Calculated properties

crystal  space group  system  theory  remark  result
Ca2MnO4  -  slab cut parallel to the (010) plane, about 14 Å thick, orientation given in the ordered crystal's axes, with magnesium in place of the outermost calcium  HSEsol  -  computed band gap Eg 2.47 eV
IrAsTe  #31  -  HSE06  -  computed band gap Eg 0.63 eV
beta-TiCu4  -  (1 0 0) facet, d_slab = 6.7 Å  HSE06  -  N(E) within ~0.4 eV of EF 0.440 states/eV per atom
LiRuBi2O6  #14  neutral Li vacancy (V_Li), relative to the pure elements, supercell of 40 atoms  HSE06  not the ground state; doubtful: it includes the strain energy of another functional's geometry  defect formation enthalpy ΔHf 4.15 eV
Li2CoGeS4  #7  neutral interstitial S (S_i), 32-atom supercell  r2SCAN+rVV10  -  net spin magnetic moment per cell 12 Bohr magnetons; largest on-site spin moment 2.392 Bohr magnetons
HgZn2O3  #43  Cd substituting for Zn (Cd_Zn) (site 1 of 3), on 1 of 8 sublattice sites  HSE06  doubtful  computed max. energy gap near EF 0.834 eV
Co2Al3  R-3m  -  HSE12  -  N(E) within ~0.2 eV of EF 0.255 states/eV per atom; spin polarisation near the Fermi level -28.26 %; largest on-site spin moment 1.829 Bohr magnetons
Ti2NbIn  P4/mmm  (110) surface, 4.7 Å film  MS1  -  vacuum work function 4.41 eV